First-principles data

- SrMg₂TeO₆ (R3̄): GW (G0W0 from HSE06) calculated smallest direct gap 6.657 eV
- FeTeSe (Pmn2₁): r²SCAN50 calculated smallest direct gap 3.747 eV
- CaCdBr₂ (R3̄m): evGW0@r²SCAN calculated smallest direct gap 4.883 eV
- SrS₂ (C2/c): TASK calculated smallest direct gap 2.162 eV